First-principles data

SnCdSe2 (space group P4/mmm) by rVV10 => calculated VBM–CBM gap 0.00 eV
TaZr2Mg (space group Cmmm) by PET-MAD-S 1.6 (machine-learned potential) => formation energy from the elements 0.07 eV atom⁻¹
Al2Cu2SeS3 (space group C2), +2% [010] uniaxial strain by hybrid DFT (HSE06) => atomic volume 19.5 A^3/atom
GaAu2BaGe (space group F222) by DFT (r2SCAN) => atomic volume 23.2 A^3/atom
Cs2ThBr5I (space group I4mm) by r2SCAN+rVV10 (remark: doubtful) => hole effective mass mh* harmonically averaged over directions 1.272 m_0
In2Ga2P3As (space group P3m1) by DFT (LDA) => atomic volume 22.9 A^3/atom
EuAg2GaGe (space group I4mm) by DFT (r2SCAN) (remark: without LO-TO splitting) => highest-frequency Γ mode without LO–TO splitting 228 cm-1
In5GaP2Bi4 (space group C2), keeping the In5GaAs2Bi4 lattice by DFT (PBEsol) => D(E) averaged from about 0.4 eV below to about 0.4 eV above EF 0.130 states/eV per atom
Zn2SeTe (space group Pmn21) by TASK => electron effective mass m* 0.16 m_0
Al3InSc4N8 (space group R3m) by WC (remark: doubtful: it includes the strain energy of another functional's geometry) => formation energy from the elements -1.68 eV atom⁻¹
Bi3Zn4Ba2P (space group C222), (001) in-plane biaxial strain of -1.5% by SOGGA (remark: doubtful) => D(E) averaged from about 0.2 eV below to about 0.2 eV above EF 0.243 states/eV per atom, energy relative to the unstrained structure 4.461 meV atom⁻¹
cristobalite-type AlPO4 (space group I-4), -2% biaxial strain in the (001) plane by MS-PBEl => energy relative to the unstrained structure 2.182 meV atom⁻¹, mean in-plane normal stress in the tension-positive convention -0.730 GPa